First-principles data

Ba2As3P3 [Cm] was studied in rVV10 (remark: doubtful: it includes the strain energy of another functional's geometry), where its alloy formation enthalpy from the C2/m parent compounds BaP3 and BaAs3 equals 40.13 meV per atom.
Within DFT (r2SCAN), Al4TeS5 [Imm2] is found to have an alloy formation enthalpy from the I41md parent compounds Al2S3 and Al2Te3 of -15.92 meV per atom.
Nb substituting for Ta in a sheet of HfTaS3Se (substituted fraction x = 1/6) was studied in HISS, where its calculated largest gap near EF equals 0.564 eV and its calculated HOMO-LUMO energy gap ΔEHL equals 0.129 eV.
MgZn2SSe2 [Cm] was studied in GW (G0W0 from r²SCAN), where its calculated largest gap near EF equals 3.239 eV and its calculated HOMO-LUMO energy gap ΔEHL equals 3.239 eV.